Calculated properties

Task: estimate the r2SCAN+rVV10 result for tetragonal Ag4Te4Ti (I-42m).
Answer: √⟨u²⟩ per Cartesian component for Ag at 298 K 0.177 Å, √⟨u²⟩ per Cartesian component for Ti at 298 K 0.108 Å and √⟨u²⟩ per Cartesian component for Te at 298 K 0.150 Å

Task: estimate the r2SCAN+rVV10 result for tetragonal AgGaGeSe4 (I-4).
Answer: √⟨u²⟩ per Cartesian component for Ag at 298 K 0.150 Å, √⟨u²⟩ per Cartesian component for Ga at 298 K 0.115 Å, √⟨u²⟩ per Cartesian component for Ge at 298 K 0.101 Å and √⟨u²⟩ per Cartesian component for Se at 298 K 0.113 Å

Q: What does r²SCAN give for tetragonal Bi2ClNdO4 (P4/mmm)?
A: The √⟨u²⟩ per Cartesian component for Nd at 298 K is 0.078 Å, the √⟨u²⟩ per Cartesian component for Bi at 298 K is 0.079 Å, the √⟨u²⟩ per Cartesian component for O at 298 K is 0.087 Å and the √⟨u²⟩ per Cartesian component for Cl at 298 K is 0.142 Å.

Q: What does r2SCAN+rVV10 give for tetragonal Al2Te5 (I4/m)?
A: The √⟨u²⟩ per Cartesian component for Al at 298 K is 0.114 Å and the √⟨u²⟩ per Cartesian component for Te at 298 K is 0.113 Å.

Task: estimate the r²SCAN result for V3N2 (R-3c).
Answer: √⟨u²⟩ per Cartesian component for V at 298 K 0.056 Å and √⟨u²⟩ per Cartesian component for N at 298 K 0.060 Å

Task: estimate the r²SCAN result for Gd2S3-type O3Y2.
Answer: √⟨u²⟩ per Cartesian component for Y at 298 K 0.066 Å and √⟨u²⟩ per Cartesian component for O at 298 K 0.081 Å

Q: What does r²SCAN give for CHf2Sn MAX phase (P63/mmc)?
A: The √⟨u²⟩ per Cartesian component for Hf at 298 K is 0.056 Å, the √⟨u²⟩ per Cartesian component for Sn at 298 K is 0.080 Å and the √⟨u²⟩ per Cartesian component for C at 298 K is 0.065 Å.

Q: What does r²SCAN give for Ca3HfZr2N6 (C2/m)?
A: The √⟨u²⟩ per Cartesian component for Ca at 298 K is 0.065 Å, the √⟨u²⟩ per Cartesian component for Hf at 298 K is 0.058 Å, the √⟨u²⟩ per Cartesian component for Zr at 298 K is 0.059 Å and the √⟨u²⟩ per Cartesian component for N at 298 K is 0.065 Å.

Task: estimate the r²SCAN result for CaMg6ZnO8 (P4/mmm).
Answer: √⟨u²⟩ per Cartesian component for Ca at 298 K 0.057 Å, √⟨u²⟩ per Cartesian component for Mg at 298 K 0.069 Å, √⟨u²⟩ per Cartesian component for Zn at 298 K 0.073 Å and √⟨u²⟩ per Cartesian component for O at 298 K 0.071 Å

Q: What does r2SCAN+rVV10 give for monoclinic Ca2Se4SnSr (P2/m)?
A: The √⟨u²⟩ per Cartesian component for Sr at 298 K is 0.097 Å, the √⟨u²⟩ per Cartesian component for Ca at 298 K is 0.101 Å, the √⟨u²⟩ per Cartesian component for Sn at 298 K is 0.131 Å and the √⟨u²⟩ per Cartesian component for Se at 298 K is 0.100 Å.

Task: estimate the r²SCAN result for Cs2Al2Sb2O7 (P-3m1).
Answer: √⟨u²⟩ per Cartesian component for Cs at 298 K 0.124 Å, √⟨u²⟩ per Cartesian component for Al at 298 K 0.097 Å, √⟨u²⟩ per Cartesian component for Sb at 298 K 0.099 Å and √⟨u²⟩ per Cartesian component for O at 298 K 0.121 Å

Task: estimate the r²SCAN result for orthorhombic Al4O7Sn (Pmn21).
Answer: √⟨u²⟩ per Cartesian component for Al at 298 K 0.076 Å, √⟨u²⟩ per Cartesian component for Sn at 298 K 0.089 Å and √⟨u²⟩ per Cartesian component for O at 298 K 0.095 Å